* In3AlGa2N6 (P31m), (10-10) surface, 10.1 Å film: HSE06@PBE E$_{vac}$ − E$_{CBM}$ 4.4 eV
* SnSi3 (Pmn21), (100) surface, 8.1 Å film, hydrogen-capped: HSE06@PBE E$_{vac}$ − E$_{CBM}$ 3.3 eV
* Zn2SSe (R3m), (11-20) surface, 7.9 Å film: HSE06@PBE ionization potential 6.6 eV
* MgNi2O4 (I41/a): mBJ electron band mass 2.18 m_e
* WSiGe (Pmmn), (010) surface, 4.0 Å film: revPBE (remark: doubtful: it includes the strain energy of another functional's geometry) surface energy γ 1.7 J m⁻²
* TaMoN$_{2}$, (10$\bar{1}$0) thin film, t ≈ 7 Å, outermost N atoms replaced with As: PBEsol calculated VBM–CBM gap 0.0 eV
* ordered Hf$_{0.5}$Ti$_{0.5}$Si, (100) thin film, film thickness ~7 Å, plane indexed on the ordered lattice: PBEsol DOS near E$_{F}$ (about ±0.2 eV) 0.598 states/eV per atom
* B$_{2}$NP (P3m1, trigonal): PBE unit cell dimension a 2.898 Å, cell length c 4.873 Å, crystallographic density D$_{x}$ 3.120 g/cm^3, mean distance to the closest neighbouring atom 1.700 Å, average bond length from P to its 4 closest atoms 1.885 Å
* NbReSi (P31m, trigonal), neutral Re-on-Si antisite defect (6-fold site), periodic cell with 27 atoms: PBEsol DOS near E$_{F}$ (about ±0.4 eV) 0.579 states/eV per atom
* ScAlAs$_{2}$(11$\bar{2}$0) slab (R$\bar{3}$m, rhombohedral), 3.8 Å thick film: optB86b-vdW E$_{vac}$ − E$_{CBM}$ 4.1 eV
* B1 MgS, neutral vacant S site, 32-atom supercell, Mg-rich conditions: PET-OMAD-S (machine-learned potential) E$_{form}$ 1.3 eV
* PtS$_{2}$ (P$\bar{3}$m1, trigonal), isolated sheet, layer number N = 1: rev-vdW-DF2 reciprocal of the direction-averaged inverse hole effective mass 1.808 m_e
* ordered Zr$_{0.5}$Ti$_{0.5}$Si (Pm, monoclinic): MACE-MPA-0 (machine-learned potential) compression modulus 147 GPa
* ordered MnSi$_{0.5}$Ge$_{0.5}$(100) slab (P2$_{1}$, monoclinic), 4.6 Å thick film: PBEsol surface energy γ 1.9 J m⁻²
* In$_{2}$AuSb$_{3}$ (Cm, monoclinic), Si-on-In substitution, substitution level 1/10: r2SCAN DOS near E$_{F}$ (about ±0.4 eV) 0.439 states/eV per atom
* ordered Sn$_{0.25}$Si$_{0.25}$Ge$_{0.5}$ (Pm, monoclinic): r2SCAN unit cell dimension a 6.784 Å, b-axis length 4.105 Å, cell length c 7.133 Å, crystallographic density D$_{x}$ 4.883 g/cm^3, mean distance to the closest neighbouring atom 2.460 Å, angle between the a and c axes of the conventional cell 90.02 degrees
* Sc$_{2}$GaN$_{3}$(010) slab (Immm, orthorhombic), 4.5 Å thick film: PBEsol E$_{vac}$ − E$_{CBM}$ 2.7 eV
* Nb$_{3}$VC$_{2}$ (P3m1, trigonal): PBE mean atomic volume 13 Å³/atom
* ordered Ge$_{0.5}$Si$_{0.5}$O$_{2}$(100) slab (P2$_{1}$, monoclinic), 8.8 Å thick film: PBE surface energy γ 1.2 J m⁻²
* β-MnO2 (P42/mnm), (100) surface, 4.5 Å film: SevenNet-0 (machine-learned potential) (remark: not the ground state) surface energy γ 0.9 J m⁻²
* monoclinic Cu$_{2}$SnS$_{3}$(010) slab, 11.6 Å thick film: HSEsol (remark: doubtful: the cells may differ in a second way, such as a distortion that only some of them made, so their differences needn't come from the stated change) calculated lowest direct bandgap 0.364 eV
* ordered Cd$_{0.5}$Hg$_{0.5}$S(11$\bar{2}$0) slab (P3m1, trigonal), 8.3 Å thick film: PBEsol mean distance to the closest neighbouring atom 2.478 Å, distance between the top and bottom atomic planes of the slab 6.591 Å, minimum interatomic distance 2.442 Å
* MnFePdSi, (110) thin film, t ≈ 8 Å, outermost Fe atoms replaced with Cu: PBEsol mean distance to the closest neighbouring atom 2.467 Å, out-of-plane distance between the outermost atoms 6.735 Å, shortest interatomic distance between a substituted site and the remainder of the film 2.495 Å
* PtSnS (P2$_{1}$3, cubic): PBEsol unit cell dimension a 6.111 Å
* rutile MgF$_{2}$ (P4$_{2}$/mnm, tetragonal), neutral vacant Mg site, periodic cell with 24 atoms: r2SCAN (remark: doubtful: the cell, or its vacuum, may be too small for this result) maximum host-atom displacement Δr$_{max}$ 0.249 Å
* ordered In$_{0.5}$Ga$_{0.5}$Se (R3m, rhombohedral), isolated sheet, 4-layer-thick film: optB88-vdW reciprocal of the direction-averaged inverse hole effective mass 1.298 m_e
* α-TiCl$_{3}$, isolated sheet, 2-layer-thick film: rev-vdW-DF2 mean distance to the closest neighbouring atom 2.413 Å, out-of-plane distance between the outermost atoms 8.692 Å, mean interlayer d-spacing 5.873 Å
* Tl3InGa2C3 (P-62m), (10-10) surface, 21.4 Å film: PBEsol surface energy γ 1.0 J m⁻²
* Sc$_{3}$AlGa$_{4}$S$_{12}$ (R3, rhombohedral): PBE crystallographic density D$_{x}$ 3.463 g/cm^3, mean distance to the closest neighbouring atom 2.404 Å, unit cell dimension a 6.323 Å, cell length c 34.29 Å, average bond length from Sc to its 6 closest atoms 2.570 Å, average bond length from Al to its 6 closest atoms 2.441 Å
* La$_{2}$ScAlO$_{6}$ (R$\bar{3}$, rhombohedral): r2SCAN (remark: doubtful: it includes the strain energy of another functional's geometry) ΔH$_{f}$ -3.8 eV atom⁻¹
* TiSi(010) slab (Cmmm, orthorhombic), 10.5 Å thick film: PBE DOS near E$_{F}$ (about ±0.2 eV) 0.742 states/eV per atom
* TaNbCN (Pmm2, orthorhombic), neutral vacant C site (next to 2 Nb and 4 Ta), periodic cell with 32 atoms: PBE DOS near E$_{F}$ (about ±0.4 eV) 0.466 states/eV per atom